Compound	Case	Functional	Remark	Result
clean RuAl(110)	C atom (bonded to H and 2 C, and to Ru of the surface; one of 3 alike) of intact adsorbed Pt(MeCp)Me3, 1.00 nm⁻² coverage	RPBE ΔSCF on r2SCAN+rVV10 geometries	its lab check passed, but had no case like this; partly dissociated, with a bond stretched by over 18%; at best metastable, as a reacted form is lower	C 1s BE (vs. E_F, one-point calibration to experiment) 283.87 eV
Si(100)-(2×1), with one F on each dimer atom	C atom (bonded to 3 H and N; C-N 1.47 Å; one of 3 alike) of intact adsorbed HfCp(NMe2)3, coverage 0.85 per nm²	HSE06 ΔSCF on r2SCAN+rVV10 geometries	its lab check passed, but had no case like this; partly dissociated, with a bond stretched by over 18%; at best metastable, as a reacted form is lower	C 1s core-level binding energy (CLBE, from the surface's pre-adsorption vacuum level, aligned to one measured peak) 291.37 eV
Ir(111) slab with a p(2×2) array of O adatoms in threefold fcc positions (¼ monolayer)	C atom (bonded to 3 H, and to Ir of the surface) of intact adsorbed CH3, 0.98 nm⁻² coverage	RPBE ΔSCF on r2SCAN+rVV10 geometries	-	C 1s BE (vs. E_F, one-point calibration to experiment) 282.51 eV
bare 4H-polytype SiC(11-20)	C atom (in C2H5; bonded to 3 H and C) of reacted ZnEt2 (split into C2H5Zn (on C and Si) and C2H5 (on Si)), 0.93 nm⁻² coverage	r2SCAN ΔSCF on r2SCAN+rVV10 geometries	its lab check passed, but had no case like this; other products may be lower	C 1s core-level binding energy (CLBE, from the surface's pre-adsorption vacuum level, aligned to one measured peak) 290.25 eV; E_B(C 1s) − E_B(substrate C 1s) 2.44 eV; C 1s XPS shift due to initial-state effects, measured from the substrate's own peak 0.80 eV; final-state term of ΔE_B(C 1s) relative to the substrate peak 1.64 eV